{"compound": "L12 TiAl3", "space_group": "Pm-3m", "system": "Zn substituting for Al, 1 in 24", "method": "MS-PBEl", "remark": "doubtful: it includes the strain energy of another functional's geometry", "ΔE_sub [eV]": -0.2}
{"compound": "YRh2B2C", "space_group": "No. 69", "method": "OFR2", "density of electronic states g(E) within roughly 0.4 eV on either side of the Fermi level [states/eV per atom]": 0.366}
{"compound": "Hf3SiC", "space_group": "No. 63", "system": "(110) face, film 13.0 angstroms in thickness", "method": "rev-vdW-DF2", "density of electronic states g(E) within roughly 0.2 eV on either side of the Fermi level [states/eV per atom]": 0.561}
{"compound": "CuSnSb", "space_group": "F-43m", "system": "Cd substituting for Cu, 1 in 8", "method": "r2SCAN+rVV10", "remark": "doubtful", "ΔE_sub [eV]": 0.5}
{"compound": "FrAsH", "space_group": "No. 12", "method": "PBEsol", "remark": "doubtful: the gap is so narrow that the bands may be inverted", "reciprocal of the direction-averaged inverse hole effective mass [m₀]": 0.513}
{"compound": "NbS2", "space_group": "No. 187", "system": "2D sheet, 1L", "method": "vdW-DF-C09", "formation energy [eV/atom]": -1.3}
{"compound": "double perovskite Ca2CoTeO6", "system": "(010) face, film 11.2 angstroms in thickness", "method": "PBEsol", "maximum spin magnetic moment on a single atom [μB]": 2.692}
{"compound": "Ca2Al2Se5", "space_group": "P-3m1", "system": "In substituting for Al, 1 in 8", "method": "rev-vdW-DF2", "theoretical widest gap in the density of states around EF [eV]": 0.543, "theoretical E_LUMO − E_HOMO [eV]": 0.543}
{"compound": "ordered Li2BeSn0.25Ge0.75", "space_group": "No. 215", "method": "HSE06", "formation energy [eV/atom]": -0.2}
{"compound": "AcTlSe2", "space_group": "No. 166", "system": "(11-20) face, film 4.5 angstroms in thickness", "method": "sX-LDA", "VBM depth below vacuum [eV]": 5.1}
{"compound": "NbSe2", "space_group": "No. 194", "system": "Sb_Nb (site 1 of 2), site fraction 1/12", "method": "rVV10", "density of electronic states g(E) within roughly 0.4 eV on either side of the Fermi level [states/eV per atom]": 0.640}
{"compound": "BiSF", "space_group": "No. 186", "system": "(11-20) face, film 6.0 angstroms in thickness", "method": "HISS", "VBM depth below vacuum [eV]": 6.7}